Calculated properties

| compound | symmetry | system | theory | result |
|---|---|---|---|---|
| Ta2Fe3Co | P6_3/mmc | - | HSE06 | average DOS within approximately ±0.4 eV of the Fermi level 0.559 states/eV per atom; spin polarisation of the electronic states near the Fermi level 47.52 %; maximum site-projected spin moment 3.081 μB |
| Sr5BiAs2 | I4/mcm | neutral Sr-site vacancy (V_{Sr}) (4-fold site), periodic cell with 32 atoms | HSE06 | average DOS within approximately ±0.4 eV of the Fermi level 0.232 states/eV per atom |
| Cr4CoIr3C2 | Cm | - | PBEsol | average DOS within approximately ±0.4 eV of the Fermi level 0.907 states/eV per atom; spin polarisation of the electronic states near the Fermi level -0.38 %; excess enthalpy over a mechanical mixture of R-3m Cr2Ir2C and R-3m Cr2Co2C -6.203 meV per atom |
| GeSiC | Cm | - | HSE06 | average DOS within approximately ±0.4 eV of the Fermi level 0.062 states/eV per atom |
| Y4Rh3Pd | P4/mmm | neutral Rh-site vacancy (V_{Rh}) (site 1 of 3), periodic cell with 32 atoms | r²SCAN+SOC | average DOS within approximately ±0.4 eV of the Fermi level 0.486 states/eV per atom |
| CaNi2Ga | C2/m | - | PBEsol | average DOS within approximately ±0.4 eV of the Fermi level 0.526 states/eV per atom |
| Ag2CuSiS4 | I-4 | - | PBEsol | average DOS within approximately ±0.4 eV of the Fermi level 0.540 states/eV per atom |
| Hf3Pd3BiSb2 | P-62m | - | WC | average DOS within approximately ±0.4 eV of the Fermi level 0.619 states/eV per atom |
| HfTa5C6 | P4/mmm | neutral Hf antisite on the Ta site (Hf_{Ta}) (site 2 of 3), periodic cell with 48 atoms | HISS | average DOS within approximately ±0.4 eV of the Fermi level 0.227 states/eV per atom |
| Y2PtN2 | I4/mmm | neutral N-site vacancy (V_{N}), periodic cell with 25 atoms | r2SCAN | average DOS within approximately ±0.4 eV of the Fermi level 0.163 states/eV per atom |
| HfNi2Si2 | I4/mmm | K-for-Hf substitution (K_{Hf}), site fraction 1/5 | HSEsol | average DOS within approximately ±0.4 eV of the Fermi level 0.364 states/eV per atom |
| CaIn3 | P6_3/mmc | neutral B interstitial (B_{i}), periodic cell with 24 atoms | LDA | average DOS within approximately ±0.4 eV of the Fermi level 0.483 states/eV per atom |
| Ga2In3BAsSb5 | Pmm2 | - | BEEF-vdW | average DOS within approximately ±0.4 eV of the Fermi level 0.084 states/eV per atom |
| YAuGa6 | P4/mmm | neutral Y-on-Ga antisite (next to 5 Ga), 32-atom cell | TM | average DOS within approximately ±0.4 eV of the Fermi level 0.317 states/eV per atom |
| CrAl3 | I4/mmm | Fe-for-Cr substitution (Fe_{Cr}), site fraction 1/8 | PBEsol | average DOS within approximately ±0.4 eV of the Fermi level 0.382 states/eV per atom; spin polarisation of the electronic states near the Fermi level 15.80 %; total magnetization of the cell 0.185 μB; maximum site-projected spin moment 1.984 μB |
| Nb4AlB | P4/mcc | neutral N interstitial (N_{i}), periodic cell with 24 atoms | r2SCAN | average DOS within approximately ±0.4 eV of the Fermi level 0.483 states/eV per atom |
| CsNaLaRuO6 | F-43m | - | WC | average DOS within approximately ±0.4 eV of the Fermi level 0.490 states/eV per atom |
| Ti5Ge3 | P6_3/mcm | Fe-for-Ge substitution (Fe_{Ge}), site fraction 1/12 | r²SCAN+rVV10 | average DOS within approximately ±0.4 eV of the Fermi level 0.741 states/eV per atom |
| tetragonal pentatantalum trisilicide | - | Sn-for-Ta substitution (Sn_{Ta}) (11-fold site), 10% Sn substitution | SOGGA | average DOS within approximately ±0.4 eV of the Fermi level 0.395 states/eV per atom |
| RuCo2PtAl4 | R-3m | neutral Ru-on-Pt antisite, 32-atom cell | mBEEF | average DOS within approximately ±0.4 eV of the Fermi level 0.246 states/eV per atom |
| delta-Al3Ni2 | P-3m1 | Li substituting for Al (6-fold site), 1 in 18 | r²SCAN+rVV10 | average DOS within approximately ±0.4 eV of the Fermi level 0.302 states/eV per atom |
| ordered Ge1.75Si0.25C | P3m1 | neutral Si antisite on the Ge site (Si_{Ge}) (site 5 of 7), periodic cell with 36 atoms | PBEsol | average DOS within approximately ±0.4 eV of the Fermi level 0.242 states/eV per atom |
| Fe7Ga3 | P-1 | - | HSE06 | average DOS within approximately ±0.4 eV of the Fermi level 0.362 states/eV per atom; spin polarisation of the electronic states near the Fermi level -32.72 %; maximum site-projected spin moment 2.902 μB |
| MgY3Zn4 | R-3m | neutral Zn-site vacancy (V_{Zn}) (8-fold site), periodic cell with 32 atoms | PBEsol | average DOS within approximately ±0.4 eV of the Fermi level 0.694 states/eV per atom |
| WPd12 | Im-3 | neutral Pd vacancy, 26-atom cell | HSE06 | average DOS within approximately ±0.4 eV of the Fermi level 0.642 states/eV per atom |
| CoPdNi6 | Cmmm | - | r2SCAN | average DOS within approximately ±0.4 eV of the Fermi level 1.034 states/eV per atom; spin polarisation of the electronic states near the Fermi level -72.91 %; maximum site-projected spin moment 1.997 μB |
| Pd7WAl16 | Fmmm | close dopant pair | r2SCAN | average DOS within approximately ±0.4 eV of the Fermi level 0.367 states/eV per atom |
| ScZr4N4 | I4/m | - | rev-vdW-DF2 | average DOS within approximately ±0.4 eV of the Fermi level 0.369 states/eV per atom |
| HfMo3Se2Te6 | P3m1 | - | OFR2 | average DOS within approximately ±0.4 eV of the Fermi level 0.250 states/eV per atom |
| ZrRh2Cu | P4/mmm | - | HSE06 | average DOS within approximately ±0.4 eV of the Fermi level 0.479 states/eV per atom |
| Zr3TiSb2As2 | P3m1 | Ta substituting for Zr (site 2 of 3), 1 in 12 | rev-vdW-DF2 | average DOS within approximately ±0.4 eV of the Fermi level 0.388 states/eV per atom |
| FePd5Au2 | I4/mmm | - | HSE06 | average DOS within approximately ±0.4 eV of the Fermi level 0.485 states/eV per atom; maximum site-projected spin moment 3.922 μB |